First-principles data

| Crystal | Symmetry | Method | Result |
|---|---|---|---|
| PtNb8Se20 | No. 12 | r2SCAN+rVV10 | largest site-resolved magnetic moment 0.34 μB; net magnetization 0.00 T; absolute spin polarisation at the Fermi level 0.00 %; ferromagnetic stabilization energy relative to the lowest competing magnetic order -4 meV per magnetic atom |
| Mg16Te8SeS7 | No. 82 | HSEsol | net spin moment 0.00 μB per atom |
| ordered GeTe0.2Se0.8 | No. 160 | r2SCAN+rVV10 | net spin moment 0.00 μB per atom |
| Sb4(TeO4)(PO4)3 | No. 8 | HSE | calculated lowest direct bandgap 2.20 eV |